[MACE-MPA-0 (machine-learned potential)] ordered V2Se0.75S0.25 in #107 (remark: doubtful: it includes the strain energy of another functional's geometry): energy of mixing ΔE_mix (reference states: V2Se and V2S, both in space group P4/nmm) = -0.778 meV per atom